{"compound": "MgHg5Se6 (magnesium mercury selenide)", "space_group": "R32", "system": "on the lattice of MgPb5Se6", "method": "DFT (r2SCAN)", "reflectance at 589 nm [%]": 38.27, "index of refraction at 589 nm": 3.167, "extinction coefficient k at 589 nm": 1.778, "index of refraction at 193 nm": 1.769, "extinction coefficient k at 193 nm": 1.457}
{"compound": "intermetallic Au2Ag2Ga", "space_group": "P4/mbm", "system": "-3% uniaxial strain along [110], other dimensions held", "method": "DFT (PBEsol)", "reflectance at 589 nm [%]": 77.37, "index of refraction at 589 nm": 1.103, "extinction coefficient k at 589 nm": 3.882, "index of refraction at 193 nm": 1.254, "extinction coefficient k at 193 nm": 1.442}